Simulation summary

* InP, substitutional platinum impurity at the indium site, M$_{tot}$ = 2 μ_B at q = +1, M$_{tot}$ = 3 μ_B at q = 0: HSE06 hybrid DFT (remark: the spin is unsure; such values missed their lab check) emission bandwidth at 0 K for electron capture by a center of charge +1 0.13 eV, spectral width of the emission at T = 0 K (h⁺ capture, initial q = 0) 0.11 eV
* wurtzite AlN [P63mc], vacancy of Al next to a vacancy of N, net spin 0 μB at charge +2 and 1 μB at charge +1: HISS (remark: the spin is unsure; may be a broken-symmetry spin state; such values missed their lab check) emission bandwidth at 0 K for electron capture by a center of charge +2 0.59 eV, spectral width of the emission at T = 0 K (h⁺ capture, initial q = +1) 0.55 eV
* cubic diamond (C), interstitial boron, spin-polarized, total moment 0 μB at charge state -1 and 1 μB at charge state -2, not the lowest-energy structure but a metastable one at charge state -1: DD-r2SCAN (remark: the same atoms are lower as another defect; such values missed their lab check) spectral width of the emission at T = 0 K (h⁺ capture, initial q = -2) 0.31 eV
* Si, complex of substitutional tin and interstitial nitrogen, spin-polarized, total moment 1 μB at charge state 0 and 0 μB at charge state -1, not the lowest-energy structure but a metastable one at charge state 0: DD-r2SCAN (remark: such values missed their lab check) spectral width of the emission at T = 0 K (h⁺ capture, initial q = -1) 0.14 eV
* beta-Si$_3$N$_4$, complex of a substitutional boron impurity at the silicon site and a substitutional carbon impurity at the silicon site, spin-polarized, total moment 1 μB at charge state 0 and 0 μB at charge state -1, not the lowest-energy structure but a metastable one at charge state 0: HISS (remark: the pair isn't bound at some charges; such values missed their lab check) emission bandwidth at 0 K for electron capture by a center of charge 0 0.71 eV
* h-BN [P63/mmc], C on B's site, net spin 1 μB at charge 0 and 0 μB at charge -1: DD-r2SCAN (remark: such values missed their lab check) spectral width of the emission at T = 0 K (h⁺ capture, initial q = -1) 0.70 eV
* zinc-blende GaSb [F-43m], vacancy of Ga, net spin 2 μB at charge -1 and 1 μB at charge -2: DD-r2SCAN (remark: the spin is unsure; depends on the cell's size; such values missed their lab check) emission bandwidth at 0 K for electron capture by a center of charge -1 0.07 eV, spectral width of the emission at T = 0 K (h⁺ capture, initial q = -2) 0.05 eV
* MgO, substitutional rhodium impurity at the magnesium site, M$_{tot}$ = 1 μ_B at q = 0, M$_{tot}$ = 2 μ_B at q = -1: r2SCAN meta-GGA (remark: such values missed their lab check) spectral width of the emission at T = 0 K (h⁺ capture, initial q = -1) 0.68 eV
* ZnO, complex of a substitutional indium impurity at the zinc site and an oxygen-site vacancy, M$_{tot}$ = 1 μ_B at q = +2, M$_{tot}$ = 0 μ_B at q = +1: HISS (remark: one charge is never the lowest (negative U); the pair isn't bound at some charges; such values missed their lab check) emission bandwidth at 0 K for electron capture by a center of charge +2 0.39 eV
* 4H-SiC [P63mc], Ge on Si's site next to Mg on Si's site, on the hexagonal site of Si and the quasi-cubic site of Si, net spin 2 μB at charge 0 and 1 μB at charge -1: HSE06 hybrid DFT (remark: the pair isn't bound at some charges; such values missed their lab check) emission bandwidth at 0 K for electron capture by a center of charge 0 0.34 eV
* GaN, complex of a substitutional aluminum impurity at the gallium site and a nitrogen-site vacancy, M$_{tot}$ = 0 μ_B at q = +3, M$_{tot}$ = 1 μ_B at q = +2: HISS (remark: one charge is never the lowest (negative U); the pair isn't bound at some charges; such values missed their lab check) emission bandwidth at 0 K for electron capture by a center of charge +3 0.43 eV
* rutile TiO$_2$ [P4$_2$/mnm], substitutional copper impurity at the titanium site, M$_{tot}$ = 2 μ_B at q = -1, M$_{tot}$ = 1 μ_B at q = -2: HSE06 hybrid DFT (remark: depends on the cell's size; such values missed their lab check) emission bandwidth at 0 K for electron capture by a center of charge -1 0.43 eV
* ordered Hf$_{0.5}$Zr$_{0.5}$O$_2$ [Pc], substitutional nitrogen impurity at the oxygen site, O site, CN = 2 Hf + 1 Zr, ⟨d⟩ = 2.11 Å, M = 1 μB (q = +2) and 0 μB (q = +1), metastable geometry for q = +1: r2SCAN meta-GGA (remark: such values missed their lab check) emission bandwidth at 0 K for electron capture by a center of charge +2 0.53 eV
* hexagonal La2O3 [P-3m1], Bi on La's site, net spin 1 μB at charge -1 and 0 μB at charge -2: DD-r2SCAN (remark: one charge is never the lowest (negative U); the same atoms are lower as another defect; the host also self-traps holes; such values missed their lab check) spectral width of the emission at T = 0 K (h⁺ capture, initial q = -2) 0.44 eV
* o-HfO$_2$ [Pca2$_1$], substitutional tungsten impurity at the hafnium site, M$_{tot}$ = 0 μ_B at q = +2, M$_{tot}$ = 1 μ_B at q = +1: r2SCAN meta-GGA (remark: such values missed their lab check) emission bandwidth at 0 K for electron capture by a center of charge +2 0.49 eV, spectral width of the emission at T = 0 K (h⁺ capture, initial q = +1) 0.50 eV
* α-quartz GeO2 [P3121], P on Ge's site, net spin 1 μB at charge 0 and 0 μB at charge -1: HSE06 hybrid DFT (remark: one charge is never the lowest (negative U); such values missed their lab check) spectral width of the emission at T = 0 K (h⁺ capture, initial q = -1) 0.52 eV
* ZnGaInO$_4$ [P2/m], complex of a substitutional nitrogen impurity at the oxygen site and a substitutional silicon impurity at the gallium site, ordered cation arrangement, O site bonded to 2 Ga and 2 Zn at 2.03 Å on average, net magnetization 1 μB (q = +1), 0 μB (q = 0): HISS (remark: such values missed their lab check) spectral width of the emission at T = 0 K (h⁺ capture, initial q = 0) 0.47 eV
* cubic BAs [F-43m], substitutional titanium impurity at the boron site, M$_{tot}$ = 1 μ_B at q = 0, M$_{tot}$ = 2 μ_B at q = -1: r2SCAN meta-GGA (remark: such values missed their lab check) emission bandwidth at 0 K for electron capture by a center of charge 0 0.07 eV, spectral width of the emission at T = 0 K (h⁺ capture, initial q = -1) 0.07 eV
* monoclinic ZrO$_2$, interstitial carbon, spin-polarized, total moment 1 μB at charge state -3 and 0 μB at charge state -4, not the lowest-energy structure but a metastable one at charge state -4: HSE06 hybrid DFT (remark: one charge is never the lowest (negative U); the same atoms are lower as another defect; the host also self-traps holes; such values missed their lab check) spectral width of the emission at T = 0 K (h⁺ capture, initial q = -4) 0.45 eV
* corundum (Al$_2$O$_3$), complex of a substitutional fluorine impurity at the oxygen site and an oxygen-site vacancy, spin-polarized, total moment 0 μB at charge state +3 and 1 μB at charge state +2, not the lowest-energy structure but a metastable one at charge state +2: HISS (remark: the pair isn't bound at some charges; such values missed their lab check) emission bandwidth at 0 K for electron capture by a center of charge +3 0.78 eV, spectral width of the emission at T = 0 K (h⁺ capture, initial q = +2) 0.81 eV
* bixbyite Y$_2$O$_3$, interstitial hydrogen, M$_{tot}$ = 0 μ_B at q = +1, M$_{tot}$ = 1 μ_B at q = 0: HSE06 hybrid DFT (remark: one charge is never the lowest (negative U); the host also self-traps holes; such values missed their lab check) spectral width of the emission at T = 0 K (h⁺ capture, initial q = 0) 0.56 eV
* bixbyite In$_2$O$_3$, substitutional tellurium impurity at the oxygen site, M$_{tot}$ = 1 μ_B at q = +1, M$_{tot}$ = 0 μ_B at q = 0: r2SCAN meta-GGA (remark: one charge is never the lowest (negative U); the host also self-traps holes; such values missed their lab check) spectral width of the emission at T = 0 K (h⁺ capture, initial q = 0) 0.34 eV
* zircon-type HfSiO$_4$, substitutional germanium impurity at the hafnium site, M$_{tot}$ = 0 μ_B at q = 0, M$_{tot}$ = 1 μ_B at q = -1: r2SCAN meta-GGA (remark: one charge is never the lowest (negative U); such values missed their lab check) emission bandwidth at 0 K for electron capture by a center of charge 0 0.67 eV, spectral width of the emission at T = 0 K (h⁺ capture, initial q = -1) 0.56 eV
* β-Ga$_2$O$_3$, substitutional molybdenum impurity at the gallium site, Ga sublattice position coordinated by 4 O atoms, mean separation 1.84 Å, total spin magnetization 0 μB (charge state +3), 1 μB (charge state +2), metastable state of the +2 defect: HISS (remark: the host also self-traps holes; such values missed their lab check) spectral width of the emission at T = 0 K (h⁺ capture, initial q = +2) 0.55 eV